r²SCAN predicts that BaMg2IrZn in P4/mmm has an imaginary part of the interband dielectric function at 0.5 eV of 10, an imaginary part of the interband dielectric function at 0.75 eV of 6.0, an imaginary part of the interband dielectric function at 1 eV of 3.8, an imaginary part of the interband dielectric function at 1.25 eV of 2.8, an imaginary part of the interband dielectric function at 1.5 eV of 2.8 and an imaginary part of the interband dielectric function at 2 eV of 9.1. r²SCAN predicts that AgCu3Se3 in R-3, rhombohedral has an imaginary part of the interband dielectric function at 0.5 eV of 38, an imaginary part of the interband dielectric function at 0.75 eV of 20, an imaginary part of the interband dielectric function at 1 eV of 11, an imaginary part of the interband dielectric function at 1.25 eV of 7.6, an imaginary part of the interband dielectric function at 1.5 eV of 4.5 and an imaginary part of the interband dielectric function at 2 eV of 1.7. r²SCAN gives AlC2SZr4 in P-6m2, hexagonal an imaginary part of the interband dielectric function at 3 eV of 12 and an imaginary part of the interband dielectric function at 5 eV of 9.2. r²SCAN gives Ag9Hf in C2/m, monoclinic an imaginary part of the interband dielectric function at 0.5 eV of 50, an imaginary part of the interband dielectric function at 0.75 eV of 51, an imaginary part of the interband dielectric function at 1 eV of 41, an imaginary part of the interband dielectric function at 1.25 eV of 36, an imaginary part of the interband dielectric function at 1.5 eV of 29 and an imaginary part of the interband dielectric function at 2 eV of 21.